| Compound | Space group | System | Functional | Remark | Result |
|---|---|---|---|---|---|
| Ti3Cu3O | Fd-3m | Ag substituting for Ti, 1 in 12 | optPBE-vdW | - | density of states within about 0.4 eV of the Fermi energy 0.855 states/eV per atom |
| Pd3Cu13 | Amm2 | neutral Pd-on-Cu antisite (site 5 of 7), 32-atom cell | GGA-PBEsol | - | density of states within about 0.4 eV of the Fermi energy 0.335 states/eV per atom |
| CdO | Fm-3m | neutral Cd vacancy, 32-atom cell | GGA-PBEsol | - | density of states within about 0.4 eV of the Fermi energy 0.505 states/eV per atom |
| orthorhombic zirconium titanium nitride (ZrTi2N) | Cmmm | neutral missing Ti atom (v_Ti), 36-site supercell | r²SCAN | - | density of states within about 0.4 eV of the Fermi energy 0.676 states/eV per atom |
| Co2AlSi2 | P-3m1 | Li substituting for Al, 16.7% Li | TM | - | density of states within about 0.4 eV of the Fermi energy 0.431 states/eV per atom |
| tetragonal TaWMo3 intermetallic | I4mm | vanadium substituting for W, sublattice concentration 1/5 | HSE06 | - | density of states within about 0.4 eV of the Fermi energy 0.318 states/eV per atom |
| tetragonal SrMgAl3 intermetallic | I-4m2 | - | optB88-vdW | - | density of states within about 0.4 eV of the Fermi energy 0.309 states/eV per atom |
| trigonal iridium germanide (IrGe4) | P3121 | Pt substituting for Ir (Pt_Ir), sublattice concentration 1/6 | GGA-PBEsol | - | density of states within about 0.4 eV of the Fermi energy 0.239 states/eV per atom |
| rhombohedral Sc2FeCo3 intermetallic | R-3m | Ni substituting for Fe (Ni_Fe), sublattice concentration 1/4 | r2SCAN+rVV10 | - | density of states within about 0.4 eV of the Fermi energy 0.755 states/eV per atom; spin polarization near the Fermi level -45.35 %; M_tot per cell 18.52 μB; max. atomic spin moment ms 2.587 μB |
| Sr2OsRhO6 | R-3 | - | GGA-PBEsol | - | density of states within about 0.4 eV of the Fermi energy 0.388 states/eV per atom; spin polarization near the Fermi level 21.18 %; max. atomic spin moment ms 1.559 μB |
| tetragonal potassium gold bromide (K2AuBr4) | P4/mmm | neutral missing K atom (v_K), 28-site supercell | r²SCAN | - | density of states within about 0.4 eV of the Fermi energy 0.317 states/eV per atom |
| tetragonal Mg5Pt20Zn14Sn intermetallic | I4/m | - | optB88-vdW | doubtful | density of states within about 0.4 eV of the Fermi energy 0.231 states/eV per atom |
| trigonal niobium vanadium gallium carbide (Nb3VGa2C2) | P3m1 | Ge substituting for Ga (Ge_Ga) (next to 6 Ga, 3 Nb and 3 V), sublattice concentration 1/8 | GGA-PBEsol | - | density of states within about 0.4 eV of the Fermi energy 0.460 states/eV per atom |
| tetragonal sodium nickel hydride (Na2NiH4) | I4/mmm | neutral Li at an interstitial site (Li_i), 35-site supercell | HSE06 | - | density of states within about 0.4 eV of the Fermi energy 0.138 states/eV per atom |
| orthorhombic lanthanum copper oxide (La2Cu2O5) | Pbam | Hf substituting for Cu (Hf_Cu), sublattice concentration 1/8 | r2SCAN+SOC | - | density of states within about 0.4 eV of the Fermi energy 0.204 states/eV per atom |
| triclinic In6Al2N5P3 | P1 | Co substituting for Al (Co_Al) (next to 1 N), sublattice concentration 1/4 | LDA | - | density of states within about 0.4 eV of the Fermi energy 0.155 states/eV per atom |
| orthorhombic Y6Zn5Al intermetallic | Cmmm | neutral missing Zn atom (v_Zn) (site 3 of 3), 36-site supercell | HSE06 | - | density of states within about 0.4 eV of the Fermi energy 0.644 states/eV per atom |
| monoclinic Fe6CoPtNi4 intermetallic | Cm | neutral missing Fe atom (v_Fe) (site 6 of 6), 36-site supercell | GGA-PBEsol | - | density of states within about 0.4 eV of the Fermi energy 0.999 states/eV per atom; spin polarization near the Fermi level -30.47 %; M_tot per cell 57.3 μB; max. atomic spin moment ms 2.798 μB |
| L12 AuCu3 | Pm-3m | - | optB86b-vdW | - | density of states within about 0.4 eV of the Fermi energy 0.290 states/eV per atom |
| L12 Pt3Sn | - | Mo substituting for Sn (Mo_Sn), sublattice concentration 1/8 | GGA-PBEsol | - | density of states within about 0.4 eV of the Fermi energy 0.525 states/eV per atom; spin polarization near the Fermi level 5.80 %; M_tot per cell 0.625 μB; max. atomic spin moment ms 0.379 μB |
| hexagonal Sc10As3Se3 | P-62m | neutral As-on-Sc antisite defect (As_Sc) (5-fold site), 32-site supercell | HSE06 | - | density of states within about 0.4 eV of the Fermi energy 0.559 states/eV per atom |
| hexagonal vanadium molybdenum tantalum sulfide (VMo2TaS8) | P-6m2 | neutral native S interstitial (S_i), 36-site supercell | rVV10 | doubtful: the cells may differ in a second way, such as a distortion that only some of them made, so their differences needn't come from the stated change | density of states within about 0.4 eV of the Fermi energy 0.338 states/eV per atom; spin polarization near the Fermi level -14.96 %; M_tot per cell 2.142 μB; max. atomic spin moment ms 0.649 μB |
| monoclinic SrMg11Pt intermetallic | C2/m | La substituting for Sr (La_Sr), sublattice concentration 1/4 | LDA | - | density of states within about 0.4 eV of the Fermi energy 0.505 states/eV per atom |
| rhombohedral rubidium tungsten chloride (RbWCl6) | R-3m | vanadium substituting for W, sublattice concentration 1/4 | GGA-PBEsol | doubtful: the cells may be in different spin or electronic states, so their differences needn't come from the stated change | density of states within about 0.4 eV of the Fermi energy 0.563 states/eV per atom |
| tetragonal MgAg6Al intermetallic | P4/mmm | neutral missing Ag atom (v_Ag) (site 1 of 2), 32-site supercell | r²SCAN | - | density of states within about 0.4 eV of the Fermi energy 0.287 states/eV per atom |
| cubic barium iridium oxide (Ba2IrO6) | Fm-3m | neutral missing Ba atom (v_Ba), 72-site supercell | HSE03 | - | density of states within about 0.4 eV of the Fermi energy 0.526 states/eV per atom |
| triclinic Au2Cu13 intermetallic | P-1 | Li substituting for Au (Li_Au), sublattice concentration 1/4 | HISS | - | density of states within about 0.4 eV of the Fermi energy 0.222 states/eV per atom |
| monoclinic Ag6Al5 intermetallic | Cm | neutral missing Al atom (v_Al) (next to 4 Ag and 8 Al), 33-site supercell | r2SCAN+D4 | - | density of states within about 0.4 eV of the Fermi energy 0.292 states/eV per atom |
| Si4C3Ge | Amm2 | neutral Ge vacancy, 32-atom cell | vdW-DF-cx | - | density of states within about 0.4 eV of the Fermi energy 0.115 states/eV per atom |
| orthorhombic VCr5 intermetallic | Cmmm | neutral missing Cr atom (Va_Cr) (next to 8 Cr), 24-site supercell | optB88-vdW | - | density of states within about 0.4 eV of the Fermi energy 0.831 states/eV per atom |
| monoclinic zirconium niobium boride (ZrNbB2) | C2 | N substituting for B (N_B) (9-fold site), sublattice concentration 1/14 | GGA-PBEsol | - | density of states within about 0.4 eV of the Fermi energy 0.342 states/eV per atom |
| rhombohedral calcium copper phosphide (CaCu4P2) | R-3m | Si substituting for P (Si_P), sublattice concentration 1/8 | GGA-PBEsol | - | density of states within about 0.4 eV of the Fermi energy 0.239 states/eV per atom |